{"formula": "amorphous HfO₂ surface bearing 6.7 OH groups per nm²", "case": "reaction O-H* + HfCp2Me2 → O-Hf(C5H5)Me2* + CpH (HfCp2Me2 = bis(cyclopentadienyl)dimethylhafnium) at a full inhibitor layer of (dimethylamino)trimethylsilane (bound by SiMe3(NMe2) + H* → SiC3H9* + C2H7N; 2.5 per nm²), less one molecule per cell,, 1.19 nm² periodic slab, gas held at 10 Pa", "xc": "transition-state theory on HSE06-D3(BJ)//r2SCAN+rVV10", "remark": "not checked against measurements; from a constrained structure, not a true saddle; one patch of a glass that a learned potential made; with estimated vibrations", "log10 of the net rate per site in s⁻¹ at 150 °C, ignoring competing reactions": -19.0, "log10 of the net rate per site in s⁻¹ at 250 °C, ignoring competing reactions": -15.5, "log10 of the net rate per site in s⁻¹ at 350 °C, ignoring competing reactions": -13.5}
{"formula": "amorphous SiO₂ surface bearing 4.1 OH groups per nm²", "case": "reaction Ru(PhEt)(Et-chd) → Ru(PhEt)* + Et-chd (Ru(PhEt)(Et-chd) = (1-ethyl-1,4-cyclohexadiene)(ethylbenzene)ruthenium) at a full inhibitor layer of acetic acid (bound by AcOH + OH* → C2H3O2* + H2O; 3.4 per nm²), 1.45 nm² periodic slab, gas held at 10 Pa", "xc": "transition-state theory on rev-vdW-DF2//r2SCAN+rVV10", "remark": "not checked against measurements; from a constrained structure, not a true saddle; one patch of a glass that a learned potential made; the constraint may raise the top; the slab has a lower form; the true top may be higher; with estimated vibrations", "log10 of the net rate per site in s⁻¹ at 150 °C, ignoring competing reactions": -32.6, "log10 of the net rate per site in s⁻¹ at 250 °C, ignoring competing reactions": -26.8, "log10 of the net rate per site in s⁻¹ at 350 °C, ignoring competing reactions": -22.8}
{"formula": "amorphous Si₃N₄ film surface with NH₂ and NH site densities of 4.3 and 4.3 nm⁻², respectively", "case": "reaction [C6H4N3]* + HfCl4 → Cl* + [C6H4N3]HfCl3 at a full inhibitor layer of benzotriazole (bound by benzotriazole + NH2* → C6H4N3* + NH3; 3.4 per nm²), less one molecule per cell,, 1.16 nm² periodic slab, gas held at 10 Pa", "xc": "transition-state theory on ωB97M-V//r2SCAN+rVV10", "remark": "not checked against measurements; an unconfirmed saddle; its edge-sharing tetrahedra may be unusually reactive; one patch of a glass that a learned potential made; the slab has a lower form; with estimated vibrations", "log10 of the net rate per site in s⁻¹ at 150 °C, ignoring competing reactions": -1.6, "log10 of the net rate per site in s⁻¹ at 250 °C, ignoring competing reactions": 2.5, "log10 of the net rate per site in s⁻¹ at 350 °C, ignoring competing reactions": 3.4}
{"formula": "pristine Ru(0001)", "case": "reaction RuO4 → RuO3* + O* at a full inhibitor layer of 1,2,4-triazole (bound by triazole → C2H3N3*; 3.8 per nm²), 1.57 nm² periodic slab, gas held at 10 Pa", "xc": "transition-state theory on rev-vdW-DF2//r2SCAN+rVV10", "remark": "not checked against measurements; its electronic state is in doubt; no saddle was found; the product can fall back, so it assumes a further step that takes 1 s; the products lie above the transition state; with estimated vibrations", "log10 of the net rate per site in s⁻¹ at 150 °C, ignoring competing reactions": -4.2, "log10 of the net rate per site in s⁻¹ at 250 °C, ignoring competing reactions": -3.4, "log10 of the net rate per site in s⁻¹ at 350 °C, ignoring competing reactions": -2.9}